Formula  Case  Method  Remark  Result
amorphous SiO2 surface with an OH density of 4.1 nm⁻²  etch step (*O)3Si(OH) + HF(g) + H2O(g) → (*O)2SiF(OH) + *OH + H2O(g) (HF breaking the Si-O back bond, with H2O as the proton's relay), Si site with initial Si–O bond lengths of 1.59, 1.61, 1.64 and 1.65 Å, cell area 1.45 nm²  transition-state theory on RPBE//r2SCAN+rVV10  r2SCAN+rVV10 missed its lab check on barriers; one patch of a glass that a learned potential made; one site of one small amorphous model; the surface is metastable, as it has a lower form  log10 of the rate constant (s⁻¹) from the adsorbed state at 25 °C -12.9; log10 of the rate constant (s⁻¹) from the adsorbed state at 250 °C -2.6; log10 of the rate constant (s⁻¹) from the adsorbed state at 600 °C 2.8
otherwise H-saturated Si(001)(2×1)  reaction SiH3* → SiH* + H2(g) (elimination from an adsorbed fragment; the group's H leaves with one of its own H atoms) at the two atoms of one dimer (Si-SiH3 and Si-H), lateral cell area of 2.36 nm²  transition-state theory on RPBE//r2SCAN+rVV10  not checked against measurements  log10 of k in 1/s for the activated step at a temperature of 400 °C -1.5; log10 of k in 1/s for the activated step at a temperature of 600 °C 1.9; log10 of k in 1/s for the activated step at a temperature of 800 °C 4.0; log10 of k in 1/s for the activated step at a temperature of 1000 °C 5.5
otherwise Cl-covered Si(001)-2×1 with rebonded SB steps  reaction Cl* + H* → HCl(g) (recombinative desorption) at two neighbouring rebonded atoms at a step's foot (Ge-Cl and Ge-H), 4.73 nm² cell  transition-state theory on rev-vdW-DF2//r2SCAN+rVV10  r2SCAN+rVV10 missed its lab check on barriers; a state with two lone dangling bonds may have a lower, spin-polarized form; the products lie above the transition state; the saddle may be that of another motion  log10 of k in 1/s for the activated step at a temperature of 400 °C 2.4; log10 of k in 1/s for the activated step at a temperature of 600 °C 5.1; log10 of k in 1/s for the activated step at a temperature of 800 °C 6.9; log10 of k in 1/s for the activated step at a temperature of 1000 °C 8.1